## SiO<sub>2</sub> on Si(001), model 3, Si dangling bond (backed by three Si, a centre of the Pb family) with added O near the interface, 0.9 Å into the Si from interface 1
HISS results
remark: one site in one model; shallow levels aren't counted; a lower structure may be missing; the passivant also bonds to other atoms; includes a wider rearrangement of the stack; its rebonding leaves an atom further out short of a bond
q(E<sub>F</sub> = E<sub>VBM</sub>), Si: 1 e
defect charge state with the Fermi level at the Si conduction band edge: 0.00 e